monoclinic La₄AuAsTe₂ in No. 10
functional: r2SCAN+rVV10
resistivity times mean free path along worst axis: 45.7 ×10⁻¹⁶ Ω m²
spin polarisation of current: 7 %

La2Co3Si in R-3m
functional: DFT (r2SCAN)
resistivity times mean free path along worst axis: 16.4 ×10⁻¹⁶ Ω m²
spin polarisation of current: 3 %

TaNb6Zn in Amm2
functional: DFT (r2SCAN)
resistivity times mean free path along worst axis: 10.5 ×10⁻¹⁶ Ω m²

monoclinic La₃Pt₄As₂ in No. 12
functional: DFT (r2SCAN)
resistivity times mean free path along worst axis: 146 ×10⁻¹⁶ Ω m²

orthorhombic Ni₂Pd₆Zn in No. 69
functional: DFT (r2SCAN)
resistivity times mean free path along worst axis: 12.3 ×10⁻¹⁶ Ω m²
spin polarisation of current: 45 %

rhombohedral ScNbZn₁₇ in No. 160
functional: DFT (r2SCAN)
resistivity times mean free path along worst axis: 24.6 ×10⁻¹⁶ Ω m²

tetragonal BaPd₄Au₈ in No. 139
functional: DFT (r2SCAN)
resistivity times mean free path along worst axis: 20.1 ×10⁻¹⁶ Ω m²

hexagonal Hf₆CuAl₂ in No. 189
functional: DFT (r2SCAN)
resistivity times mean free path along worst axis: 43.8 ×10⁻¹⁶ Ω m²

hexagonal PuGa₂ in No. 191
functional: DFT (r2SCAN)
resistivity times mean free path along worst axis: 23.3 ×10⁻¹⁶ Ω m²
spin polarisation of current: -88 %

orthorhombic La₃PdAu₃ in No. 44
functional: DFT (r2SCAN)
resistivity times mean free path along worst axis: 22.1 ×10⁻¹⁶ Ω m²

hexagonal V₂Co₁₂P₇ in No. 174
functional: DFT (r2SCAN)
resistivity times mean free path along worst axis: 72.3 ×10⁻¹⁶ Ω m²
spin polarisation of current: 69 %

TiMnNi2Ir2Al2 in P-4m2
functional: DFT (r2SCAN)
resistivity times mean free path along worst axis: 20.2 ×10⁻¹⁶ Ω m²
spin polarisation of current: 8 %

rhombohedral Pd₁₅P₂ in No. 148
functional: DFT (r2SCAN)
resistivity times mean free path along worst axis: 23.5 ×10⁻¹⁶ Ω m²

orthorhombic CaLaPt₁₀ in No. 47
functional: DFT (r2SCAN)
resistivity times mean free path along worst axis: 15.0 ×10⁻¹⁶ Ω m²

Pd8Ga2Bi in C2/m
functional: DFT (r2SCAN)
resistivity times mean free path along worst axis: 16.8 ×10⁻¹⁶ Ω m²

tetragonal NiRu₂Ga₃ in No. 123
functional: DFT (r2SCAN)
resistivity times mean free path along worst axis: 24.5 ×10⁻¹⁶ Ω m²

tetragonal MoSb in No. 129
functional: r2SCAN+rVV10
resistivity times mean free path along worst axis: 110 ×10⁻¹⁶ Ω m²

orthorhombic Sr₂AuSn₆ in No. 38
functional: DFT (r2SCAN)
resistivity times mean free path along worst axis: 126 ×10⁻¹⁶ Ω m²

orthorhombic V₃Ru in No. 71
functional: DFT (r2SCAN)
resistivity times mean free path along worst axis: 9.49 ×10⁻¹⁶ Ω m²

tetragonal ZrTiAs in No. 139
functional: DFT (r2SCAN)
resistivity times mean free path along worst axis: 56.9 ×10⁻¹⁶ Ω m²

Ni2PdCu in P4/mmm
functional: DFT (r2SCAN)
resistivity times mean free path along worst axis: 7.23 ×10⁻¹⁶ Ω m²
spin polarisation of current: 29 %

tetragonal Sr₂CaZn₄Ga₃ in No. 115
functional: DFT (r2SCAN)
resistivity times mean free path along worst axis: 20.1 ×10⁻¹⁶ Ω m²

monoclinic Zr₂Mo₂C₃ in No. 12
functional: DFT (r2SCAN)
resistivity times mean free path along worst axis: 17.3 ×10⁻¹⁶ Ω m²

orthorhombic CrMnAlB₂ in No. 38
functional: DFT (r2SCAN)
resistivity times mean free path along worst axis: 79.7 ×10⁻¹⁶ Ω m²